Simulation summary

At the r2SCAN level, a Zn atom (bonded to 4 O at 1.86 to 2.12 Å) in a-InGaZnO4 (low density, 5.24 g/cc) (quenched sample no. 3, free of defects) (remark: such values missed their lab check; a learned potential made the glass) shows a zinc-67 quadrupolar coupling C_Q of 25.7 MHz and an asymmetry parameter of the nuclear quadrupole interaction of 0.83. According to r2SCAN, a Zn atom (bonded to 4 O; 3.92 Å from the defect) at an O vacancy holding one H (charge +1; as H on metal; the missing O was bonded to 2 In and 2 Zn; nearest metals Zn at 1.9 Å, In at 2.1 Å, In at 2.9 Å, Zn at 3.1 Å and Ga at 3.1 Å) in amorphous In-Ga-Zn oxide (In:Ga:Zn = 3:1:2) (remark: such values missed their lab check; a learned potential made the glass) has a zinc-67 quadrupolar coupling C_Q of 28.3 MHz and an asymmetry parameter of the nuclear quadrupole interaction of 0.82. According to LAK on r2SCAN geometries, a Zn atom (bonded to 4 O; 2.86 Å from the defect) at an O vacancy holding one H (charge -1; as H on metal; the missing O was bonded to 2 Ga and 1 Zn; nearest metals Ga at 1.8 Å, Zn at 2.0 Å, Ga at 2.4 Å, Zn at 2.5 Å and Zn at 3.1 Å) in amorphous In-Ga-Zn-O (In:Ga:Zn = 1:3:6) (remark: such values missed their lab check; a learned potential made the glass; it may ionize in a larger cell; metals trap two of the electrons, and in HSE06 such forms are almost never as stable as charge +1) has a zinc-67 quadrupolar coupling C_Q of -19.9 MHz. At the LAK on r2SCAN geometries level, a Zn atom (bonded to 4 O; 3.81 Å from the defect) at an O vacancy (charge +2; the missing O was bonded to 2 Ga and 1 Zn; nearest metals Zn at 2.6 Å, Ga at 3.0 Å, Zn at 3.1 Å, Ga at 3.1 Å and In at 3.1 Å) in amorphous In-Ga-Zn-O (In:Ga:Zn = 1:1:4) (remark: such values missed their lab check; a learned potential made the glass; includes a lasting rearrangement of the glass) shows a zinc-67 quadrupolar coupling C_Q of 18.5 MHz. According to r2SCAN, a Zn atom (bonded to 4 O; 2.49 Å from the defect) at an O vacancy (charge +2; the missing O was bonded to 3 In and 1 Zn; nearest metals In at 2.1 Å, Zn at 2.5 Å, In at 2.6 Å, In at 2.6 Å and In at 3.5 Å) in amorphous ternary oxide containing indium and zinc in a mole ratio of 1 to 1 (remark: such values missed their lab check; a learned potential made the glass; includes a lasting rearrangement of the glass) has a zinc-67 quadrupolar coupling C_Q of 38.1 MHz and an asymmetry parameter of the nuclear quadrupole interaction of 0.71. At the r2SCAN level, a Zn atom (bonded to 5 O; 2.59 Å from the defect) at interstitial H (charge +1; as a hydroxyl; nearest metals Zn at 2.5 Å, In at 2.6 Å, Zn at 2.6 Å, Zn at 2.6 Å and Zn at 2.6 Å) in amorphous ternary oxide containing indium and zinc in a mole ratio of 1 to 3 (remark: such values missed their lab check; a learned potential made the glass) shows a zinc-67 quadrupolar coupling C_Q of 12.0 MHz and an asymmetry parameter of the nuclear quadrupole interaction of 0.70. At the r2SCAN level, a Zn atom (bonded to 5 O; 3.97 Å from the defect) at interstitial H (charge -1; as H on metal; nearest metals In at 2.0 Å, In at 2.0 Å, In at 2.3 Å, Zn at 3.0 Å and Zn at 3.0 Å) in amorphous In-Ga-Zn-O (In:Ga:Zn = 4:2:3) (remark: such values missed their lab check; a learned potential made the glass; usually not the lowest form at this charge; includes a lasting rearrangement of the glass) shows a zinc-67 quadrupolar coupling C_Q of -17.9 MHz and an asymmetry parameter of the nuclear quadrupole interaction of 0.64. At the LAK on r2SCAN geometries level, a Zn atom (neighbours O at 1.92, 1.94, 1.99 and 2.10 Å; nearest metal In at 3.04 Å; 2.48 Å from the defect) at interstitial H (charge +1; as a hydroxyl; nearest metals Zn at 2.5 Å, Zn at 2.6 Å, In at 2.8 Å, Zn at 2.9 Å and Zn at 3.0 Å) in amorphous In-Ga-Zn oxide (In:Ga:Zn = 2:1:2) (remark: such values missed their lab check; a learned potential made the glass) shows a zinc-67 quadrupolar coupling C_Q of 24.1 MHz and an asymmetry parameter of the nuclear quadrupole interaction of 0.43. According to HSE06 on r2SCAN geometries, a Zn atom (bonded to 4 O; 2.58 Å from the defect) at interstitial H (charge -1; as a hydroxyl; nearest metals Zn at 2.3 Å, Zn at 2.4 Å, Ga at 2.5 Å, Zn at 2.5 Å and Zn at 2.6 Å) in amorphous ternary oxide containing gallium and zinc in a mole ratio of 1 to 5 (remark: such values missed their lab check; a learned potential made the glass; it may ionize in a larger cell; metals trap two of the electrons, and in HSE06 such forms are almost never as stable as charge +1; includes a lasting rearrangement of the glass) has a zinc-67 quadrupolar coupling C_Q of -14.3 MHz. At the HSE06 on r2SCAN geometries level, a Zn atom (bonded to 5 O at 2.04 to 2.23 Å) in amorphous In-Ga-Zn-O (In:Ga:Zn = 5:1:3) (quenched sample no. 2, free of defects) (remark: such values missed their lab check; a learned potential made the glass; the sign means little, as η is near 1) shows a zinc-67 quadrupolar coupling C_Q of -12.6 MHz. At the LAK on r2SCAN geometries level, a Zn atom (bonded to 4 O; 3.64 Å from the defect) at an O vacancy (charge +2; the missing O was bonded to 1 In and 2 Zn; nearest metals Zn at 2.2 Å, Zn at 2.3 Å, In at 2.4 Å, Zn at 3.1 Å and In at 3.1 Å) in amorphous In-Ga-Zn-O (In:Ga:Zn = 2:1:3) (remark: such values missed their lab check; a learned potential made the glass) shows a zinc-67 quadrupolar coupling C_Q of 20.4 MHz. According to LAK on r2SCAN geometries, a Zn atom (bonded to 5 O; 3.48 Å from the defect) at an O vacancy holding one H (charge -1; as H on metal; the missing O was bonded to 1 In, 1 Ga and 1 Zn; nearest metals Zn at 1.9 Å, In at 2.2 Å, Ga at 2.4 Å, Ga at 3.0 Å and Ga at 3.4 Å) in amorphous In-Ga-Zn-O (In:Ga:Zn = 2:1:1) (remark: such values missed their lab check; a learned potential made the glass; metals trap two of the electrons, and in HSE06 such forms are almost never as stable as charge +1; includes a lasting rearrangement of the glass) has a zinc-67 quadrupolar coupling C_Q of -11.7 MHz. According to r2SCAN, a Zn atom (bonded to 4 O and 1 H; to 4 O without the defect; 1.71 Å from the defect) at interstitial H (charge -1; as H on metal; nearest metals Zn at 1.6 Å, Zn at 1.7 Å, In at 2.7 Å, In at 3.4 Å and Ga at 3.6 Å) in amorphous In-Ga-Zn-O (In:Ga:Zn = 5:1:6) (remark: such values missed their lab check; a learned potential made the glass; usually not the lowest form at this charge; includes a lasting rearrangement of the glass) has a zinc-67 quadrupolar coupling C_Q of 15.3 MHz and an asymmetry parameter of the nuclear quadrupole interaction of 0.59. At the HSE06 on r2SCAN geometries level, a Zn atom (bonded to 5 O; 3.51 Å from the defect) at an O vacancy holding two H (charge +2; as one H on metal and a hydroxyl; the missing O was bonded to 2 In and 2 Zn; nearest metals Zn at 1.8 Å, In at 2.1 Å, In at 2.4 Å, Zn at 3.0 Å and Ga at 3.4 Å) in amorphous In-Ga-Zn-O (In:Ga:Zn = 1:1:2) (remark: such values missed their lab check; a learned potential made the glass) shows a zinc-67 quadrupolar coupling C_Q of 14.2 MHz. At the r2SCAN with semicore states level, a Zn atom (bonded to 4 O at 1.91 to 2.18 Å) in amorphous ternary oxide containing gallium and zinc in a mole ratio of 1 to 2 (quenched sample no. 1, free of defects) (remark: such values missed their lab check; a learned potential made the glass) shows a zinc-67 quadrupolar coupling C_Q of 25.8 MHz.